{"formula": "lithium nickel silicide (LiNi2Si)", "sg": "No. 225", "case": "(110) slab, 9.7 Å film", "xc": "optB86b-vdW", "vacuum work function [eV]": 4.14}
{"formula": "CaScCu2Ga2", "sg": "P-3m1", "xc": "PET-OMAD-S (machine-learned potential)", "formation enthalpy [eV/atom]": -0.47}
{"formula": "HfNbTi2C4", "sg": "Cm", "case": "(010) surface, 4.7 Å film", "xc": "PBEsol", "computed band gap [eV]": 0.00}
{"formula": "Sn-Au compound SnAu", "sg": "No. 221", "case": "(110) slab, 14.8 Å film", "xc": "MS0", "vacuum work function [eV]": 4.40}
{"formula": "Hf-Pd-In compound HfPd2In", "sg": "No. 123", "xc": "WC", "N(E) within ~0.4 eV of E_F [states/eV per atom]": 0.501}
{"formula": "ramsdellite titanium dioxide", "case": "point defect Re(Ti), 1 in 8", "xc": "MACE-MPA-0+D3(BJ) (machine-learned potential)", "substitutional energy [eV]": 5.97}
{"formula": "Ti2FeIr2PdAl2", "sg": "No. 115", "xc": "r2SCAN+rVV10", "N(E) within ~0.4 eV of E_F [states/eV per atom]": 0.440, "spin polarization near the Fermi level [%]": 23.35, "largest atomic spin magnetic moment [μ_B]": 1.625}
{"formula": "Ca2Au2AsSb", "sg": "No. 156", "case": "neutral point defect V(Sb), 24-atom cell, from the pure elements", "xc": "PET-MAD-S 1.6 (machine-learned potential)", "remark": "doubtful", "energy of formation [eV]": 1.28}
{"formula": "Ba4Ni", "sg": "Fdd2", "case": "neutral Ba vacancy (14-fold site), 30-atom cell", "xc": "r2SCAN", "mean outward NN displacement Δr around the defect [Å]": 0.301, "max. displacement of host atoms [Å]": 0.311}
{"formula": "Ba-Ag-Al compound BaAg2Al", "sg": "No. 194", "xc": "PBEsol", "formation enthalpy [eV/atom]": -0.25}
{"formula": "lithium chromium selenide (LiCrSe2)", "case": "(11-20) film, about 7 Å thick ({110} on the underlying cubic axes)", "xc": "EV93", "largest atomic spin magnetic moment [μ_B]": 3.042}
{"formula": "L12 MgPt3(111) surface", "case": "6.8 Å film", "xc": "r2SCAN", "average nearest-neighbor distance [Å]": 2.735, "film thickness measured between the outermost atomic centers [Å]": 4.807, "minimum nearest-neighbour distance [Å]": 2.717}
{"formula": "tetragonal silver indium selenide", "case": "point defect Cr(In), 1 in 8", "xc": "PBEsol", "substitutional energy [eV]": 1.32}
{"formula": "Mg5Zn", "sg": "P4/mmm", "case": "(110) surface, 6.7 Å film", "xc": "HSE06", "N(E) within ~0.2 eV of E_F [states/eV per atom]": 0.418}
{"formula": "ordered MgS0.5Te0.5", "sg": "No. 160", "xc": "PET-MAD-S 1.6+D3(BJ) (machine-learned potential)", "V/N [Å3/atom]": 27.3}
{"formula": "Sc-Ir-Ga compound Sc3Ir2Ga4", "sg": "No. 12", "case": "(110) slab, 7.8 Å film", "xc": "PBEsol", "N(E) within ~0.2 eV of E_F [states/eV per atom]": 0.652}